Relaxed structures from a DFT study of the gas-phase ligand exchange NbH3Cl2 + BH3 → NbH4Cl + BH2Cl

They can include metastable forms and fragments. Learned potentials proposed many of the starting structures.

The reactants' complex (1 B, 2 Cl, 6 H and 1 Nb atoms, singlet), relaxed in ωB97X-D3(BJ):
10
pbc="F F F"
Nb 0.582 0.267 0.447
Cl 0.106 1.721 2.18
Cl 2.705 0.808 -0.19
H 0.252 -0.817 1.71
H -0.998 -0.856 0.103
H 1.131 -1.35 0.315
B -1.021 -0.15 -0.961
H -0.971 1.028 -0.467
H -1.921 -0.342 -1.708
H 0.134 -0.308 -1.428
